Computed values

Task: estimate the PBEsol+DMFT result for TiFe2Ga (P4/mmm).
Answer: largest lasting magnetic moment of any d shell in the paramagnetic regime 0.463 μ_B, largest instantaneous d-electron local moment 1.742 μ_B and ratio of the quasiparticle effective mass to the band mass 1.634

Task: estimate the PBEsol+DMFT result for MnAu3Al (P21/m).
Answer: largest lasting magnetic moment of any d shell in the paramagnetic regime 3.780 μ_B and largest instantaneous d-electron local moment 3.879 μ_B

Task: estimate the PBEsol+DMFT result for Cu3Au-type TiPt3 (-2% [110] uniaxial strain).
Answer: largest lasting magnetic moment of any d shell in the paramagnetic regime 0.081 μ_B, largest instantaneous d-electron local moment 1.555 μ_B and ratio of the quasiparticle effective mass to the band mass 1.077

Q: What does PBEsol+DMFT give for CoNi5 (P-62m) (-1% biaxial strain in the (0001) plane)?
A: The largest lasting magnetic moment of any d shell in the paramagnetic regime is 1.241 μ_B, the largest instantaneous d-electron local moment is 1.740 μ_B and the ratio of the quasiparticle effective mass to the band mass is 2.413.

Task: estimate the PBEsol+DMFT result for the Pt-Ni compound Pt5Ni7 (Pmmm, orthorhombic).
Answer: largest lasting magnetic moment of any d shell in the paramagnetic regime 0.369 μ_B, largest instantaneous d-electron local moment 1.063 μ_B and ratio of the quasiparticle effective mass to the band mass 1.829

Q: What does PBEsol+DMFT give for Cu6BiSbSe8 (Amm2, orthorhombic) ((001) plane strained biaxially by +2.4%) (remark: doubtful: differences from other cells or methods may come from unequal k-meshes, smearings or other settings)?
A: The largest lasting magnetic moment of any d shell in the paramagnetic regime is 0.007 μ_B, the largest instantaneous d-electron local moment is 0.328 μ_B and the ratio of the quasiparticle effective mass to the band mass is 1.000.

Q: What does PBEsol+DMFT give for TiCo2As2 (P-3m1) (+1.5% uniaxial strain along [1-100], other dimensions held)?
A: The largest lasting magnetic moment of any d shell in the paramagnetic regime is 0.186 μ_B, the largest instantaneous d-electron local moment is 1.619 μ_B and the ratio of the quasiparticle effective mass to the band mass is 1.350.

Q: What does PBEsol+DMFT give for lithium niobium selenide (LiNbSe3) (R-3, rhombohedral)?
A: The largest lasting magnetic moment of any d shell in the paramagnetic regime is 0.000 μ_B and the largest instantaneous d-electron local moment is 1.647 μ_B.

Q: What does PBEsol+DMFT give for the Rh-Ni compound Rh2Ni7 (Fmmm, orthorhombic)?
A: The largest lasting magnetic moment of any d shell in the paramagnetic regime is 0.287 μ_B, the largest instantaneous d-electron local moment is 1.247 μ_B and the ratio of the quasiparticle effective mass to the band mass is 1.893.

Task: estimate the PBEsol+DMFT result for the Zr-Fe-Al compound Zr6FeAl2 (P-62m, hexagonal).
Answer: largest lasting magnetic moment of any d shell in the paramagnetic regime 0.186 μ_B, largest instantaneous d-electron local moment 1.766 μ_B and ratio of the quasiparticle effective mass to the band mass 1.048

Task: estimate the PBEsol+DMFT result for σ-Ni2P2O7 (remark: not the ground state).
Answer: largest lasting magnetic moment of any d shell in the paramagnetic regime 1.896 μ_B and largest instantaneous d-electron local moment 1.923 μ_B

Task: estimate the PBEsol+DMFT result for VReSe3Te (Pm).
Answer: largest lasting magnetic moment of any d shell in the paramagnetic regime 0.146 μ_B, largest instantaneous d-electron local moment 1.796 μ_B and ratio of the quasiparticle effective mass to the band mass 1.121

Task: estimate the PBEsol+DMFT result for cesium calcium manganese telluride (Cs2CaMn2Te4) (C2/m, monoclinic) (cell parameters taken from Cs2CaCd2Te4).
Answer: largest lasting magnetic moment of any d shell in the paramagnetic regime 4.815 μ_B and largest instantaneous d-electron local moment 4.835 μ_B

Q: What does PBEsol+DMFT give for the Nb-W compound Nb3W5 (Im-3m, cubic)?
A: The largest lasting magnetic moment of any d shell in the paramagnetic regime is 0.047 μ_B, the largest instantaneous d-electron local moment is 1.700 μ_B and the ratio of the quasiparticle effective mass to the band mass is 1.024.

Task: estimate the PBEsol+DMFT result for the Co-Ga compound CoGa2 (Fddd, orthorhombic).
Answer: largest lasting magnetic moment of any d shell in the paramagnetic regime 0.159 μ_B, largest instantaneous d-electron local moment 1.378 μ_B and ratio of the quasiparticle effective mass to the band mass 1.280

Task: estimate the PBEsol+DMFT result for the Rh-Au compound Rh5Au (P4/mmm, tetragonal) (cell parameters taken from Rh5Ni).
Answer: largest lasting magnetic moment of any d shell in the paramagnetic regime 0.142 μ_B, largest instantaneous d-electron local moment 1.310 μ_B and ratio of the quasiparticle effective mass to the band mass 1.202

Q: What does PBEsol+DMFT give for the Ba-Co-Ni compound BaCo3Ni2 (P6/mmm, hexagonal)?
A: The largest lasting magnetic moment of any d shell in the paramagnetic regime is 1.155 μ_B, the largest instantaneous d-electron local moment is 1.668 μ_B and the ratio of the quasiparticle effective mass to the band mass is 3.310.

Q: What does PBEsol+DMFT give for SrMnSeO6 (P312, trigonal) (cell parameters taken from SrMnSO6)?
A: The largest lasting magnetic moment of any d shell in the paramagnetic regime is 2.899 μ_B and the largest instantaneous d-electron local moment is 3.110 μ_B.

Q: What does PBEsol+DMFT give for the Zr-Fe-Cd compound Zr6FeCd5 (Immm, orthorhombic)?
A: The largest lasting magnetic moment of any d shell in the paramagnetic regime is 0.334 μ_B, the largest instantaneous d-electron local moment is 1.773 μ_B and the ratio of the quasiparticle effective mass to the band mass is 1.100.

Task: estimate the PBEsol+DMFT result for BaMnFeP2O8 (R3) (remark: not the ground state).
Answer: largest lasting magnetic moment of any d shell in the paramagnetic regime 4.842 μ_B and largest instantaneous d-electron local moment 4.857 μ_B

Task: estimate the PBEsol+DMFT result for the Ti-Rh-Co compound Ti4RhCo3 (P4/mmm, tetragonal).
Answer: largest lasting magnetic moment of any d shell in the paramagnetic regime 0.524 μ_B, largest instantaneous d-electron local moment 1.626 μ_B and ratio of the quasiparticle effective mass to the band mass 1.595

Q: What does PBEsol+DMFT give for full-Heusler MnCo2Al ((001) plane strained biaxially by +0.75%)?
A: The largest lasting magnetic moment of any d shell in the paramagnetic regime is 3.188 μ_B and the largest instantaneous d-electron local moment is 3.421 μ_B.

Q: What does PBEsol+DMFT give for Sc4Mn2Fe2Si3Ge (Pm, monoclinic) ((010) plane strained biaxially by -1.5%)?
A: The largest lasting magnetic moment of any d shell in the paramagnetic regime is 2.659 μ_B and the largest instantaneous d-electron local moment is 3.068 μ_B.

Task: estimate the PBEsol+DMFT result for L10 FeNi (P4/mmm) (+1.2% uniaxial strain along [001]).
Answer: largest lasting magnetic moment of any d shell in the paramagnetic regime 2.075 μ_B and largest instantaneous d-electron local moment 2.498 μ_B

Q: What does PBEsol+DMFT give for CoSi2 (Pnnm)?
A: The largest lasting magnetic moment of any d shell in the paramagnetic regime is 0.098 μ_B, the largest instantaneous d-electron local moment is 1.320 μ_B and the ratio of the quasiparticle effective mass to the band mass is 1.194.

Task: estimate the PBEsol+DMFT result for the Co-Ni-Cu compound CoNi5Cu4 (P4/mmm, tetragonal).
Answer: largest lasting magnetic moment of any d shell in the paramagnetic regime 1.067 μ_B, largest instantaneous d-electron local moment 1.674 μ_B and ratio of the quasiparticle effective mass to the band mass 2.246

Q: What does PBEsol+DMFT give for RuPt2AgAu4 (R-3m)?
A: The largest lasting magnetic moment of any d shell in the paramagnetic regime is 1.223 μ_B, the largest instantaneous d-electron local moment is 1.905 μ_B and the ratio of the quasiparticle effective mass to the band mass is 1.877.

Q: What does PBEsol+DMFT give for the Hf-Co compound Hf2Co (I4/mcm, tetragonal)?
A: The largest lasting magnetic moment of any d shell in the paramagnetic regime is 0.139 μ_B, the largest instantaneous d-electron local moment is 1.433 μ_B and the ratio of the quasiparticle effective mass to the band mass is 1.117.

Q: What does PBEsol+DMFT give for barium niobium oxide (Ba2Nb3O8) (C2/m, monoclinic)?
A: The largest lasting magnetic moment of any d shell in the paramagnetic regime is 0.307 μ_B, the largest instantaneous d-electron local moment is 1.464 μ_B and the ratio of the quasiparticle effective mass to the band mass is 1.390.

Task: estimate the PBEsol+DMFT result for the Fe-Pt-Ni compound Fe2PtNi3 (P4/mmm, tetragonal) ((001) plane strained biaxially by -0.8%).
Answer: largest lasting magnetic moment of any d shell in the paramagnetic regime 2.299 μ_B and largest instantaneous d-electron local moment 2.633 μ_B

Q: What does PBEsol+DMFT give for the Fe-Ir-Co compound Fe3Ir3Co8 (Cmmm, orthorhombic)?
A: The largest lasting magnetic moment of any d shell in the paramagnetic regime is 1.763 μ_B, the largest instantaneous d-electron local moment is 2.382 μ_B and the ratio of the quasiparticle effective mass to the band mass is 2.282.

Task: estimate the PBEsol+DMFT result for strontium copper palladium phosphide (Sr2CuPd3P4) (P-4m2, tetragonal) ((001) plane strained biaxially by -3%).
Answer: largest lasting magnetic moment of any d shell in the paramagnetic regime 0.025 μ_B, largest instantaneous d-electron local moment 0.782 μ_B and ratio of the quasiparticle effective mass to the band mass 1.016